DFT results

formula	system	method	remark	E_seg^FS (substitutional site in bulk Ru → most stable site on either fracture surface, negative = bound) [eV]
Zr impurity at the Σ7 (21-30)[0001] symmetric tilt grain boundary in hexagonal close-packed Ru	solute coverage of one atom per 0.61 nm²	DFT-r2SCAN	not checked against measurements; the host has moments that may be an artifact	-2.04